Calculated properties

| formula | symmetry | system | functional | CBM depth below vacuum [eV] |
|---|---|---|---|---|
| Ag2InBS4(100) surface | I-4 | 11.1 Å slab | GGA-PBEsol | 3.8 |
| Al5P2Sb3(100) surface | Imm2 | 8.3 Å slab | sX-LDA | 4.3 |